Computed values

At the LDA level, tetragonal Ga₅PSb₄ in P4/mmm (at a pressure of 6 GPa) shows a volume of 19.0 Å³/atom.